Mo4CoNb (space group #65) was studied in SevenNet-l3i5 (machine-learned potential), where its lowest zone-center optical phonon frequency (negative if imaginary) equals 111.2 cm-1.
rocksalt InP (uniaxial strain ∥ [111]: -2.25%, transverse dimensions constant) was studied in HSE06, where its lowest zone-center optical phonon frequency (negative if imaginary) equals 164.8 cm-1.
Within PBEsol, GaMnV (space group #107) is found to have a mean density of states in a window of roughly ±0.2 eV centred on E_F of 1.047 states/eV per atom and a Fermi velocity averaged over the Fermi surface of 2.094 10⁵ m/s.
SnAg2MgTe4 (space group #121) was studied in r²SCAN, where its average volume per atom equals 33.7 Å3/atom.